Computed values

Calculations on an In atom (neighbours O at 2.04, 2.11, 2.13, 2.15 and 2.18 Å; nearest metal Zn at 2.91 Å; 3.06 Å from the defect) at interstitial H (charge 0; as H on metal; nearest metals Zn at 1.7 Å, Zn at 1.7 Å, Ga at 2.8 Å, In at 3.1 Å and In at 3.2 Å) in a-InGaZnO4 (cooling rate 3 K/ps) with LAK on r2SCAN geometries (remark: a learned potential made the glass; the structure isn't a minimum in HSE06; the isotropic part lacks core polarization; this form is never the stable one in HSE06) yield an A_iso(¹¹⁵In) of -54.3 MHz, a principal value of A(¹¹⁵In) with the smallest magnitude of -52.9 MHz, an A_mid(¹¹⁵In) (hyperfine principal value of intermediate magnitude) of -53.7 MHz and a ¹¹⁵In HFCC (largest-magnitude principal component) of -56.3 MHz.